Computed values

Compound, Space group, Case, Functional, Remark, Result
monoclinic arsenic triselenide, -, "substitutional vanadium impurity at the As site, 4e Wyckoff site, 3 Se neighbours, mean distance 2.42 Å", r²SCAN+rVV10 with HSE06 band edges, a further charge may be stable; this method missed its lab check, highest stable charge 1 e; lowest stable charge -1 e
ordered Mg0.75Cd0.25Te, No. 215, "substitutional In impurity at the Cd site, ordered alloy", DD-RSH-CAM, this method missed its lab check, highest stable charge 1 e; lowest stable charge -1 e
rhombohedral yttrium oxyfluoride, No. 166, substitutional vanadium impurity at the Y site, HSE06, this method missed its lab check, highest stable charge 2 e
ordered Ga0.875Al0.125As, No. 216, "substitutional B impurity at the As site, ordered alloy, 16e, Ga×4 at 2.46 Å on average", r²SCAN with HSE06 band edges, a further charge may be stable, highest stable charge 0.00 e; lowest stable charge -2 e
ordered Ga0.75Al0.25P, No. 215, "substitutional Ag impurity at the Al site, ordered alloy", r²SCAN with HSE06 band edges, a charge may not be stable, highest stable charge 1 e
ordered AlSb0.5As0.5, No. 115, "substitutional Ge impurity at the As site, ordered alloy", HSE06, not checked against measurements, highest stable charge 0.00 e; lowest stable charge -1 e
luzonite Ga3AlAs4, P-43m, "Si on Al's site, an ordered alloy", DD-RSH-CAM, this method missed its lab check, highest stable charge 1 e; lowest stable charge 0.00 e
ordered In0.25Al0.75P, No. 215, "Zn interstitial, ordered alloy", HSE06, a lower state may be missing; a further charge may be stable; this method missed its lab check, highest stable charge 2 e; lowest stable charge 0.00 e